{"compound": "CdZn2TeO6", "space_group": "R3", "method": "r2SCAN, averaged at 300 K", "mean hole mass [mₑ]": 3.19}
{"compound": "InTaO3", "space_group": "No. 148", "method": "r2SCAN+rVV10", "volume [Å³/atom]": 16.9}